{"compound": "an O vacancy near the interface of SiO2 on Si(001) (model 3)", "system": "1.8 Å into the amorphous SiO2 from interface 1", "method": "HISS", "remark": "one site in one model; shallow levels aren't counted", "Fermi-level-independent charge state within the band gap of Si [e]": 0.00}
{"compound": "near-interface V_O in a Hf₀.₅Zr₀.₅O₂/SiO₂/Si(001) heterostructure", "system": "0.2 Å into the Si from interface 4, the lower (001) face of Si against SiO2, at a site bonded to 2 Si", "method": "HISS", "remark": "one site in one model; shallow levels aren't counted", "Fermi-level-independent charge state within the band gap of Si [e]": 0.00}
{"compound": "HfO2/SiO2 on Si(110)", "system": "Si dangling bond (backed by three Si, a centre of the Pb family) with added H near the interface, 0.9 Å into the Si from interface 1, the upper (110) face of Si against SiO2", "method": "HSE06", "remark": "one site in one model; shallow levels aren't counted; a lower structure may be missing", "Fermi-level-independent charge state within the band gap of Si [e]": 0.00}
{"compound": "complex of O with a Si dangling bond (three Si neighbors) in the vicinity of the Si(001)/HfO₂ interface", "system": "in the silicon layer, 0.7 Å away from interface 2 with HfO₂, bottom (001) face", "method": "HSE06", "remark": "one site in one model; shallow levels aren't counted; a lower structure may be missing; the passivant also bonds to other atoms", "Fermi-level-independent charge state within the band gap of Si [e]": -1}
{"compound": "an O vacancy with added 2 H near the interface of Si4O5N2 on Si(001)", "system": "0.6 Å into the amorphous Si4O5N2 from interface 1", "method": "HISS", "remark": "one site in one model; shallow levels aren't counted", "Fermi-level-independent charge state within the band gap of Si [e]": 0.00}
{"compound": "V_N + H near the Si₃N₄/Si(001) interface", "system": "2.1 angstroms inside the Si₃N₄ (amorphous) from interface 1", "method": "TASK", "remark": "one site in one model; shallow levels aren't counted; includes a wider rearrangement of the stack; the defect moves or rebonds away from this site", "Fermi-level-independent charge state within the band gap of Si [e]": 0.00}
{"compound": "Si₂N₂O/Si(001) interface with a nearby nitrogen vacancy", "system": "4.3 Å from interface 1 in a-Si₂N₂O, coordinated by 3 Si", "method": "r²SCAN", "remark": "one site in one model; shallow levels aren't counted", "Fermi-level-independent charge state within the band gap of Si [e]": 0.00}
{"compound": "a Si dangling bond (backed by three Si) with added OH near the interface of Al2O3 on Si(001)", "system": "0.6 Å into the Si from interface 2, the lower (001) face of Si against Al2O3", "method": "r²SCAN", "remark": "one site in one model; shallow levels aren't counted; a lower structure may be missing; its depth differs with its charge", "Fermi-level-independent charge state within the band gap of Si [e]": 0.00}